transition-state theory on ωB97M-V//r²SCAN+rVV10 gives the reaction O-H* + HfCl4 → O-HfCl3* + HCl at a full inhibitor layer of trimethoxy(phenyl)silane (bound by SiPh(OMe)3 + H* → SiC8H11O2* + CH4O; 2.1 per nm²), less one molecule per cell, on a-SiO$_{2}$ (4.1 OH/nm²) (cell footprint 1.45 nm², gas pressure set to 10 Pa) (remark: not checked against measurements; one patch of a glass that a learned potential made; the reference layer relaxed to a lower form; the slab has a lower form; with estimated vibrations) an Arrhenius parameter E$_{a}$ for the rate constant from the adsorbed state at 250 °C of 0.60 eV, a log10 of the surface reaction rate constant relative to the adsorbed state, k in s⁻¹, T = 250 °C of 7.4, a common logarithm of the rate coefficient for the reverse process (per second) at 250 °C of 10.0, an Arrhenius desorption energy E$_{des}$ of the gaseous product, T = 250 °C of 0.34 eV, a lg(k$_{des}$/s⁻¹) for gaseous product desorption, T = 250 °C of 12.3 and a decadic logarithm of the reaction probability per incident molecule at 250 °C of 0.0.